rhombohedral TaNb3W3Mo [R3m], neutral missing Nb atom (v(Nb)) (next to 3 Mo, 6 Nb, 1 Ta and 4 W), 32-atom cell, from the pure elements by MS-B86bl (remark: doubtful: it includes the strain energy of another functional's geometry) => defect formation energy 4.05 eV
rhombohedral Sc3In3AlN7 [R3m], neutral Sc antisite on the In site (Sc(In)) (site 2 of 3), 42-atom cell, from the pure elements by rev-vdW-DF2 (remark: doubtful: it includes the strain energy of another functional's geometry) => defect formation energy -4.72 eV
In7GaP3As5 [P1], neutral As-on-In antisite (site 6 of 7), 32-atom cell, from the pure elements by DFT-PBEsol => defect formation energy 1.70 eV
monoclinic Al7As5Sb2 [Cm], neutral Cu in an interstitial position (Cu(i)), 28-atom cell, from the pure elements by DFT-HSE06 (remark: doubtful: it includes the strain energy of another functional's geometry) => defect formation energy 1.60 eV
monoclinic Sc6As5Se [C2/m], neutral Se antisite on the As site (Se(As)) (site 3 of 3), 36-atom cell, from the pure elements by optB88-vdW (remark: doubtful: it includes the strain energy of another functional's geometry) => defect formation energy -0.69 eV
orthorhombic MgCdSTe [I2_12_12_1], neutral missing Mg atom (v(Mg)), 32-atom cell, from the pure elements by SCAN+rVV10 (remark: doubtful: it includes the strain energy of another functional's geometry) => defect formation energy 4.62 eV
La9In3C2 [P-3m1], neutral La vacancy (14-fold site), 28-atom cell, from the pure elements by r2SCAN+SOC => defect formation energy 2.10 eV
KNa2AsI6 [R3], neutral K vacancy, 40-atom cell, from the pure elements by PET-OMat-S (machine-learned potential) => defect formation energy 3.02 eV
trigonal MgZrPd [P31m], neutral missing Pd atom (v(Pd)) (6-fold site), 27-atom cell, from the pure elements by r2SCAN+SOC (remark: doubtful: it includes the strain energy of another functional's geometry) => defect formation energy 1.32 eV
In5GaAs3Sb3 [P3m1], neutral In vacancy (site 1 of 5), 36-atom cell, from the pure elements by DFT-HSE06 (remark: doubtful: it includes the strain energy of another functional's geometry) => defect formation energy 2.48 eV
tetragonal La2Au4Ga3Sb [P-4m2], neutral Ga self-interstitial (Ga(i)), 30-atom cell, from the pure elements by DFT-PBEsol => defect formation energy 1.41 eV
CdHgTe2 [P21/c], neutral Cd vacancy, 32-atom cell, from the pure elements by r2SCAN+D3(BJ) => defect formation energy 2.38 eV
InAsO4 [Cmcm], neutral In vacancy, 36-atom cell, from the pure elements by DFT-r2SCAN => defect formation energy 9.91 eV
Ba3MnGe2O8 [P-3m1], neutral O vacancy (2-fold site), 28-atom cell, from the pure elements by DFT-r2SCAN => defect formation energy 3.67 eV
triclinic BaPdI4O12 [P1], neutral missing O atom (v(O)) (site 4 of 12), 36-atom cell, from the pure elements by DFT-HSE06 => defect formation energy 1.58 eV
Heusler GdAu2In, neutral missing Au atom (v(Au)), 32-atom cell, from the pure elements by DFT-r2SCAN (remark: doubtful: it includes the strain energy of another functional's geometry) => defect formation energy 0.74 eV
orthorhombic ScGe3 [Cmcm], neutral B in an interstitial position (B(i)), 32-atom cell, Sc-rich by DFT (LDA) (remark: doubtful: it includes the strain energy of another functional's geometry) => defect formation energy 1.21 eV
trigonal Hf2ZrTiSe8 [P3m1], neutral F in an interstitial position (F(i)), 36-atom cell, from the pure elements by PET-MAD-S 1.6+D3(BJ) (machine-learned potential) => defect formation energy -1.76 eV
monoclinic Sc2In3GaN6 [C2/m], neutral Ga antisite on the Sc site (Ga(Sc)), 36-atom cell, from the pure elements by DFT-PBEsol => defect formation energy 3.72 eV
Zr2SnSiTe2 [P-4m2], neutral Sn vacancy, 24-atom cell, from the pure elements by DFT-r2SCAN => defect formation energy 1.89 eV
monoclinic Y4PtSe2S [P2/m], neutral missing S atom (v(S)), 32-atom cell, from the pure elements by PET-OMAD-S (machine-learned potential) => defect formation energy 4.46 eV
CdZnS2 [P-4m2], neutral S interstitial, 32-atom cell, from the pure elements by DFT-PBEsol => defect formation energy 1.63 eV
tetragonal La2AuGa7 [P-4m2], neutral Ga antisite on the La site (Ga(La)), 30-atom cell, from the pure elements by DFT-r2SCAN => defect formation energy 3.83 eV
monoclinic In5Ga2P3Sb4 [Cm], neutral missing Ga atom (v(Ga)) (site 2 of 2), 42-atom cell, from the pure elements by PET-OMat-S (machine-learned potential) => defect formation energy 1.35 eV